Task: estimate the DFT-HSE06 result for the (103) MoLu₂O₆ surface (I4̄2m, tetragonal) (O termination above O and Lu, from the bulk band edges).
Answer: ionisation energy 8.38 eV

Task: estimate the DFT-HSE06 result for the (110) MoY₃O₇ surface (C222₁, orthorhombic) (half a layer of O termination above 2 O, 2 Y, 2 Y, 2 O, 2 O and 3 O, from the bulk band edges).
Answer: ionisation energy 5.40 eV

Q: What does r²SCAN+rVV10 give for the (100) surface of C6H4Cl2CuN2S (P21/m) (ending in 2 Cl over C4N2H2S, from the bulk band edges)?
A: The ionisation energy is 7.21 eV.

Q: What does DFT-r2SCAN give for the (001) double perovskite SmSr₂SbO₆ surface (O termination above 2 Sr, from the bulk band edges) (remark: 4f levels left out)?
A: The ionisation energy is 4.60 eV.

Q: What does DFT-r2SCAN give for the (010) β-NaFeO2-type magnesium tin nitride surface (MgSnN₂ termination above MgSnN₂, pattern: 2 of 2 that end so, from the bulk band edges)?
A: The ionisation energy is 5.59 eV.

Q: What does DFT-HSE06 give for the (100) surface of Bi2W2O9 (Pbcn) (ending in half a plane of O over O and W, from the bulk band edges)?
A: The ionisation energy is 8.81 eV.

Task: estimate the DFT-HSE06 result for the (100) Hg₃MgS₄ surface (P4̄3m, cubic) (half a layer of Hg termination above 2 S, from the bulk band edges).
Answer: ionisation energy 6.24 eV

Task: estimate the DFT-HSE06 result for the (100) face of lanthanum disulphide (LaS₂) (Pnma, orthorhombic) (half a layer of S termination above half a layer of S, LaS, LaS and S, from the bulk band edges).
Answer: ionisation energy 5.74 eV

Task: estimate the DFT-r2SCAN result for the (100) surface of PtN2 (Pa-3) (ending in N over Pt, from the bulk band edges).
Answer: ionisation energy 5.62 eV

Task: estimate the DFT-HSE06 result for the (001) surface of Sr2ZnTeO6 (C2/m) (ending in half a plane of Zn over O, from the bulk band edges).
Answer: ionisation energy 6.06 eV

Q: What does DFT-HSE06 give for the (201) face of bismuthinite (bismuth trisulfide) (S termination above 2 Bi, from the bulk band edges)?
A: The ionisation energy is 5.98 eV.

Q: What does r²SCAN+rVV10 give for the (102̄) face of potassium acid oxalate (KHC₂O₄) (P2₁/c, monoclinic) (K termination above HCO₃, from the bulk band edges)?
A: The ionisation energy is 6.21 eV.